DFT results

| formula | space group | case | functional | remark | result |
|---|---|---|---|---|---|
| ordered Cd0.25Zn0.75O | Amm2 | (001) in-plane biaxial strain of +1%, no out-of-plane cell relaxation | PBE | doubtful: the gap is so narrow that the bands may be inverted | hole mass (harmonic mean over directions) 0.168 m_e |
| BaFe2TiO6 | R3 | - | PBEsol | doubtful | hole mass (harmonic mean over directions) 1.868 m_e |
| Mo3TiS5Se3 | P3m1 | - | PBE+D3(BJ) | - | density of states within about 0.4 eV of the Fermi level 0.200 states/eV per atom |
| Co2PtSi6 | Immm | (100) in-plane biaxial strain of -2.25% | LDA | - | density of states within about 0.2 eV of the Fermi level 0.274 states/eV per atom; energy relative to the unstrained cell 13.41 meV/atom; mean in-plane stress, positive in tension -7.305 GPa |
| ordered SnS0.4Se1.6 | P-3m1 | - | PBE+D3(BJ) | - | density 5.748 g/cm³; mean distance to the nearest neighbour 2.692 Å; lattice constant a 3.800 Å; mean distance from the Sn site to its 6 nearest neighbours 2.697 Å |
| Cd2HgZnSe4 | P3m1 | - | r²SCAN | - | energy of formation -0.62 eV per atom |
| ordered NbAs0.5P0.5 | Cm | uniaxial strain ∥ [100]: -1.5% | r²SCAN | - | volume 16.6 Å³ per atom |
| Zn2MoWO8 | I-4 | - | HSE06@PBE | - | calculated band gap 4.52 eV |